First-principles data

Crystal  System  Functional  Remark  Result
reaction Al(C2H5)3* → Al(C2H5)2* + C2H5* on Al/Ni-terminated NiAl(110) precovered with 2.1 CH2CHCH2 per nm²  slab cell with a surface area of 0.94 nm²  harmonic transition-state theory on rev-vdW-DF2  this method missed its lab check on clean surfaces' barriers; only an estimate, as no saddle converged; may be too fast, as any rise to the separated fragments isn't counted  log10 of the forward rate constant in s⁻¹ at 200 °C 8.4; log10 of the forward rate constant in s⁻¹ at 300 °C 8.9; log10 of the forward rate constant in s⁻¹ at 400 °C 9.3; log₁₀ of the reaction probability per gas-surface collision at 300 °C, without blocking by the layer -0.5
reaction Mo(N(CH3)2)3* → Mo(N(CH3)2)2* + N(CH3)2* on Mo(110)  -  harmonic transition-state theory on RPBE//rev-vdW-DF2  -  log10 of the forward rate constant in s⁻¹ at 200 °C 7.8; log10 of the forward rate constant in s⁻¹ at 300 °C 8.7; log10 of the forward rate constant in s⁻¹ at 400 °C 9.3; base-10 logarithm of the per-site reverse rate constant in s⁻¹ at 300 °C and unit coverages 3.0
reaction Ru(CH3)Cp(CO)2* → Ru(CH3)Cp(CO)* + CO* on Ru(0001)  -  harmonic transition-state theory on rev-vdW-DF2  this method missed its lab check on barriers; the saddle has no imaginary mode on a rigid slab; it probably has a faster way to split  log10 of the forward rate constant in s⁻¹ at 200 °C 10.9; log10 of the forward rate constant in s⁻¹ at 300 °C 11.2; log10 of the forward rate constant in s⁻¹ at 400 °C 11.5; base-10 logarithm of the per-site reverse rate constant in s⁻¹ at 300 °C and unit coverages 5.5; log10 γ at 300 °C, γ = reaction probability per gas-surface collision 0.0
bond scission of adsorbed PF2O that gives PFO* and F* on rhodium (211)  -  harmonic transition-state theory on optB88-vdW//rev-vdW-DF2  the same calculation in rev-vdW-DF2 missed its lab check on barriers  log10 of the forward rate constant in s⁻¹ at 200 °C 3.7; log10 of the forward rate constant in s⁻¹ at 300 °C 5.3; log10 of the forward rate constant in s⁻¹ at 400 °C 6.4; base-10 logarithm of the per-site reverse rate constant in s⁻¹ at 300 °C and unit coverages 4.8
H abstraction from adsorbed cyclo[CH(SiH2)CHCHCHCH] giving adsorbed cyclo[CH(SiH)CHCHCHCH] and adsorbed H on Ru/Si-terminated CsCl-type RuSi(110)  -  harmonic transition-state theory on rev-vdW-DF2  this method missed its lab check on barriers  log10 of the forward rate constant in s⁻¹ at 200 °C 8.8; log10 of the forward rate constant in s⁻¹ at 300 °C 9.7; log10 of the forward rate constant in s⁻¹ at 400 °C 10.3; base-10 logarithm of the per-site reverse rate constant in s⁻¹ at 300 °C and unit coverages 10.4
reaction Ir(EtCp)(cod)* + H* → Ir(cod)* + EtCpH* on Al/Ir-terminated IrAl(110)  EtCpH: 1-ethylcyclopentadiene, cod: 1,5-cyclooctadiene  harmonic transition-state theory on optB88-vdW//rev-vdW-DF2  the same calculation in rev-vdW-DF2 missed its lab check on barriers; the path may rise further; a lower path, on which other bonds change too, may exist; only an estimate, as no saddle converged  lg(k_f/s⁻¹) at 200 °C, site-normalised, unit coverages -5.3; lg(k_f/s⁻¹) at 300 °C, site-normalised, unit coverages -2.1; lg(k_f/s⁻¹) at 400 °C, site-normalised, unit coverages 0.2; base-10 logarithm of the per-site reverse rate constant in s⁻¹ at 300 °C and unit coverages -16.2
*CHNH → *CNH + *H on t-WSi2(112) (tetragonal phase, Si-terminated)  -  harmonic transition-state theory on r²SCAN+rVV10//rev-vdW-DF2  the same calculation in rev-vdW-DF2 missed its lab check on barriers; the surface itself rearranges; the barrier may be too low, as DFT didn't follow the whole path  log10 of the forward rate constant in s⁻¹ at 200 °C 1.5; log10 of the forward rate constant in s⁻¹ at 300 °C 3.5; log10 of the forward rate constant in s⁻¹ at 400 °C 4.9; base-10 logarithm of the per-site reverse rate constant in s⁻¹ at 300 °C and unit coverages 2.2
bond scission of adsorbed CH3C(C)OH that gives CH2C(C)OH* and H* on iridium (211)  -  harmonic transition-state theory on rev-vdW-DF2  this method missed its lab check on barriers  log10 of the forward rate constant in s⁻¹ at 200 °C 6.6; log10 of the forward rate constant in s⁻¹ at 300 °C 7.6; log10 of the forward rate constant in s⁻¹ at 400 °C 8.2; base-10 logarithm of the per-site reverse rate constant in s⁻¹ at 300 °C and unit coverages 3.5
elementary step CH2N* + * → CH2* + N* on C54-TiSi2(111) with Si termination  -  harmonic transition-state theory on RPBE//rev-vdW-DF2  -  log10 of the forward rate constant in s⁻¹ at 200 °C 3.1; log10 of the forward rate constant in s⁻¹ at 300 °C 4.9; log10 of the forward rate constant in s⁻¹ at 400 °C 6.1; base-10 logarithm of the per-site reverse rate constant in s⁻¹ at 300 °C and unit coverages -0.6
CH3NCH2* dissociation to CH3NCH* + H* over ε-TaN(10-11) with N termination  -  harmonic transition-state theory on rev-vdW-DF2  this method missed its lab check on barriers  log10 of the forward rate constant in s⁻¹ at 200 °C 8.9; log10 of the forward rate constant in s⁻¹ at 300 °C 9.6; log10 of the forward rate constant in s⁻¹ at 400 °C 10.1; base-10 logarithm of the per-site reverse rate constant in s⁻¹ at 300 °C and unit coverages 2.6; log10 γ at 300 °C, γ = reaction probability per gas-surface collision 0.0
TiNF* decomposition to TiF* + N* on the mixed N–Ti termination of TiN(100)  -  harmonic transition-state theory on RPBE//rev-vdW-DF2  -  log10 of the forward rate constant in s⁻¹ at 200 °C -21.1; log10 of the forward rate constant in s⁻¹ at 300 °C -15.2; log10 of the forward rate constant in s⁻¹ at 400 °C -11.1; base-10 logarithm of the per-site reverse rate constant in s⁻¹ at 300 °C and unit coverages 9.1
reaction C2* → 2 C* on Si-terminated HfSi(210) (axes b < c < a)  -  harmonic transition-state theory on optB88-vdW//rev-vdW-DF2  the same calculation in rev-vdW-DF2 missed its lab check on barriers; the saddle has no imaginary mode on a rigid slab; the surface itself rearranges  log10 of the forward rate constant in s⁻¹ at 200 °C -2.4; log10 of the forward rate constant in s⁻¹ at 300 °C 0.4; log10 of the forward rate constant in s⁻¹ at 400 °C 2.3
surface reaction cyclo[CH(SiI)CHCHCHCH](ads) → cyclo[CH(Si)CHCHCHCH](ads) + I(ads) on tetragonal MoSi2(112) (Si termination)  -  harmonic transition-state theory on RPBE//rev-vdW-DF2  close to its periodic image, so may depend on the cell's size; the saddle is mainly another motion than the bond's breaking  log10 of the forward rate constant in s⁻¹ at 200 °C 7.6; log10 of the forward rate constant in s⁻¹ at 300 °C 8.6; log10 of the forward rate constant in s⁻¹ at 400 °C 9.4; base-10 logarithm of the per-site reverse rate constant in s⁻¹ at 300 °C and unit coverages 6.2
CCCCC(ads) → CCCC(ads) + C(ads) on Al-terminated Al3Ta(110)  -  harmonic transition-state theory on r²SCAN+rVV10//rev-vdW-DF2  the same calculation in rev-vdW-DF2 missed its lab check on barriers  log10 of the forward rate constant in s⁻¹ at 200 °C -3.6; log10 of the forward rate constant in s⁻¹ at 300 °C -0.8; log10 of the forward rate constant in s⁻¹ at 400 °C 1.2; base-10 logarithm of the per-site reverse rate constant in s⁻¹ at 300 °C and unit coverages 8.3
cleavage of adsorbed CH3C(CH2)CH2 into a surface-bound trimethylenemethane ligand and one hydrogen adatom on Cu(111)  tmm: trimethylenemethane  harmonic transition-state theory on rev-vdW-DF2  this method missed its lab check on barriers  log10 of the forward rate constant in s⁻¹ at 200 °C 2.8; log10 of the forward rate constant in s⁻¹ at 300 °C 4.5; log10 of the forward rate constant in s⁻¹ at 400 °C 5.7; base-10 logarithm of the per-site reverse rate constant in s⁻¹ at 300 °C and unit coverages 7.5
scission of SiF4* into SiF3* and F* on the (011) face of IrSi terminated by Si (axes b < a < c)  -  harmonic transition-state theory on r²SCAN+rVV10//rev-vdW-DF2  the same calculation in rev-vdW-DF2 missed its lab check on barriers  log10 of the forward rate constant in s⁻¹ at 200 °C 6.5; log10 of the forward rate constant in s⁻¹ at 300 °C 7.4; log10 of the forward rate constant in s⁻¹ at 400 °C 8.1; base-10 logarithm of the per-site reverse rate constant in s⁻¹ at 300 °C and unit coverages -5.1; log10 γ at 300 °C, γ = reaction probability per gas-surface collision -4.8
surface-mediated loss of the CH3NC(CH3)NCH2 ligand, Sc(CH3NC(CH3)NCH2)* → Sc* + CH3NC(CH3)NCH2*, on Al/Sc-terminated Al3Sc(111)  -  harmonic transition-state theory on RPBE//rev-vdW-DF2  no saddle was found on the path  log10 of the forward rate constant in s⁻¹ at 200 °C -1.4; log10 of the forward rate constant in s⁻¹ at 300 °C 1.1; log10 of the forward rate constant in s⁻¹ at 400 °C 2.8; base-10 logarithm of the per-site reverse rate constant in s⁻¹ at 300 °C and unit coverages 10.5
reaction Cu(dmap)2* → Cu(dmap)* + dmap* on Al-terminated θ-CuAl2(001) precovered with 1.1 dmap per nm²  1.83 nm² cell, dmap: 1-dimethylamino-2-propoxide  harmonic transition-state theory on RPBE//rev-vdW-DF2  the surface itself rearranges; may be too fast, as any rise to the separated fragments isn't counted  log10 of the forward rate constant in s⁻¹ at 200 °C 10.8; log10 of the forward rate constant in s⁻¹ at 300 °C 11.1; log10 of the forward rate constant in s⁻¹ at 400 °C 11.3; log₁₀ of the reaction probability per gas-surface collision at 300 °C, without blocking by the layer 0.0
*Ta(CH3)Cl → *Ta(CH3) + *Cl on TaSi2(10-12) (Si-terminated)  -  harmonic transition-state theory on rev-vdW-DF2  this method missed its lab check on barriers  log10 of the forward rate constant in s⁻¹ at 200 °C 6.2; log10 of the forward rate constant in s⁻¹ at 300 °C 7.5; log10 of the forward rate constant in s⁻¹ at 400 °C 8.5; base-10 logarithm of the per-site reverse rate constant in s⁻¹ at 300 °C and unit coverages 9.5
dissociation of CH2C* into CHC* and H* on the Si-terminated TiSi(210) surface (lattice parameters b < c < a)  -  harmonic transition-state theory on rev-vdW-DF2  this method missed its lab check on barriers  log10 of the forward rate constant in s⁻¹ at 200 °C 3.5; log10 of the forward rate constant in s⁻¹ at 300 °C 5.2; log10 of the forward rate constant in s⁻¹ at 400 °C 6.4; base-10 logarithm of the per-site reverse rate constant in s⁻¹ at 300 °C and unit coverages 7.3
reaction of adsorbed MoO(NH2)Cl2 to form adsorbed MoO(HCl)(NH)Cl at the molybdenum/nitrogen-terminated (001) face of beta-phase Mo2N  -  harmonic transition-state theory on optB88-vdW//rev-vdW-DF2  the same calculation in rev-vdW-DF2 missed its lab check on barriers  log10 of the forward rate constant in s⁻¹ at 200 °C -14.3; log10 of the forward rate constant in s⁻¹ at 300 °C -9.3; log10 of the forward rate constant in s⁻¹ at 400 °C -5.8; decadic logarithm of the backward rate coefficient in s⁻¹ at 300 °C 10.1
CH2CHC* → CHCHC* + H* on Ni/Si-terminated NiSi(111)  -  harmonic transition-state theory on optB88-vdW//rev-vdW-DF2  the same calculation in rev-vdW-DF2 missed its lab check on barriers  log10 of the forward rate constant in s⁻¹ at 200 °C 2.7; log10 of the forward rate constant in s⁻¹ at 300 °C 4.5; log10 of the forward rate constant in s⁻¹ at 400 °C 5.9; base-10 logarithm of the per-site reverse rate constant in s⁻¹ at 300 °C and unit coverages 1.5
reaction NH3* + Cl* → NH2* + HCl* on Si-terminated ZrSi2(021) (axes c < a < b)  -  harmonic transition-state theory on RPBE//rev-vdW-DF2  -  lg(k_f/s⁻¹) at 200 °C, site-normalised, unit coverages -0.1; lg(k_f/s⁻¹) at 300 °C, site-normalised, unit coverages 2.1; lg(k_f/s⁻¹) at 400 °C, site-normalised, unit coverages 3.7; base-10 logarithm of the per-site reverse rate constant in s⁻¹ at 300 °C and unit coverages 8.8
cyclo[C(CH3)(SiH3)CHCHCHCH]* → cyclo[C(CH3)(SiH2)CHCHCHCH]* + H* on Si-terminated PtSi(011) (b < a < c)  -  harmonic transition-state theory on r²SCAN+rVV10//rev-vdW-DF2  the same calculation in rev-vdW-DF2 missed its lab check on barriers; the barrier may be too low, as DFT didn't follow the whole path  log10 of the forward rate constant in s⁻¹ at 200 °C 8.7; log10 of the forward rate constant in s⁻¹ at 300 °C 9.2; log10 of the forward rate constant in s⁻¹ at 400 °C 9.6; base-10 logarithm of the per-site reverse rate constant in s⁻¹ at 300 °C and unit coverages -1.8; log10 γ at 300 °C, γ = reaction probability per gas-surface collision 0.0